{"compound": "hexagonal Mn₃Pt", "space_group": "P6₃/mmc, No. 194", "system": "(101̄3) surface", "method": "r²SCAN", "surface energy γ [J/m2]": 1.74}
{"compound": "orthorhombic TlY₃Te₂", "space_group": "Immm, No. 71", "system": "neutral Te vacancy (V_Te)", "method": "r2SCAN+rVV10", "change in total cell magnetization due to one vacancy [μ_B]": 0.00}